Q: What does EAM (force field) give for Ag<sub>5</sub>Cu<sub>4</sub> in I4/mmm (remark: without LO-TO splitting)?
A: The highest zone-center phonon is 225 cm⁻¹.

Task: estimate the MEAM (force field) result for V4Co5 in I4/mmm (remark: without LO-TO splitting).
Answer: highest zone-center phonon 240 cm⁻¹

Q: What does PBEsol give for Pt<sub>7</sub>Si<sub>2</sub>Zn in I4/mmm (remark: without LO-TO splitting)?
A: The highest zone-center phonon is 409 cm⁻¹.

Task: estimate the vdW-DF-cx result for Sn4Bi2P in R-3m (remark: without LO-TO splitting).
Answer: highest zone-center phonon 182 cm⁻¹

Task: estimate the PET-OMat-S (machine-learned potential) result for IrPtRh<sub>2</sub> in R-3m (remark: without LO-TO splitting).
Answer: highest zone-center phonon 221 cm⁻¹

Q: What does MACE-MPA-0 (machine-learned potential) give for CoNi<sub>4</sub>Sc<sub>5</sub> in P4/mmm (remark: without LO-TO splitting)?
A: The highest zone-center phonon is 250 cm⁻¹.

Task: estimate the PBEsol result for AlAuHfNi in P-3m1 (remark: without LO-TO splitting).
Answer: highest zone-center phonon 331 cm⁻¹

Q: What does MACE-MPA-0 (machine-learned potential) give for InLa<sub>2</sub>O<sub>6</sub>Sc in P2<sub>1</sub>/c (remark: without LO-TO splitting)?
A: The highest zone-center phonon is 599 cm⁻¹.